Calculated properties

| Formula | Space group | Functional | Result |
|---|---|---|---|
| tetragonal Ba$_{4}$SiGe$_{3}$N$_{8}$ | P$\bar{4}$ | r2SCAN | mean electron mass 0.97 m_e |
| YNiSb | F-43m | HSE06 | calculated smallest direct gap 1.532 eV |